DFT results

bare monoclinic ZrO2(-111), ordered monolayer of the thiol C6H5F9S (R-SH → RS* + H*, R = 1H,1H,2H,2H-perfluorohexyl, H* on a surface anion) | r²SCAN+rVV10 on rev-vdW-DF2 geometries (remark: not checked against measurements; a small difference, which magnifies errors; at one density or more, protons moved, so the layer isn't quite the equation's product) | reaction energy ΔE$_r$ per molecule inserted into the monolayer (from 2.25 to 3.38 molecules/nm², negative if downhill): -1.2 eV